| Formula | Symmetry | Theory | Remark | E<sub>f</sub> [eV atom⁻¹] |
|---|---|---|---|---|
| Cs2Fe4Sb3P | Amm2 | PBEsol | - | -0.14 |
| orthorhombic AgAsS | Pnma, orthorhombic | r2SCAN | - | -0.14 |
| cubic ordered Nb<sub>3</sub>In<sub>0.5</sub>Ga<sub>0.5</sub> | Pm-3, cubic | HSE06 | doubtful: it includes the strain energy of another functional's geometry | -0.14 |
| monoclinic Ba<sub>5</sub>SrS<sub>6</sub> | C2/m, monoclinic | r2SCAN | - | -2.45 |